Computed values

With r2SCAN meta-GGA, we obtain for an isolated 3.08 nm thick (100) slab of Ir in #225 (16 monolayers, 300 K, transport along [011], projected onto atomic spheres) a fraction of the ballistic conductance carried by layer 1 from the top of 7.6 %, a fraction of the ballistic conductance carried by layer 2 from the top of 6.3 %, a fraction of the ballistic conductance carried by layer 3 from the top of 5.7 %, a fraction of the ballistic conductance carried by layer 4 from the top of 6.0 %, a fraction of the ballistic conductance carried by layer 5 from the top of 5.9 % and a fraction of the ballistic conductance carried by layer 6 from the top of 6.1 %. With r2SCAN meta-GGA, we obtain for an isolated 1.79 nm thick (100) slab of NiSi in #62 (28-atomic-layer slab, Si-terminated on both sides, unrelaxed spacing of 0.87 Å to the subsurface Ni layer, T = 300 K, transport along [010], projected onto atomic spheres) a fraction of the ballistic conductance carried by layer 13 from the top (Si) of 1.0 % and a fraction of the ballistic conductance carried by layer 14 from the top (Ni) of 4.5 %.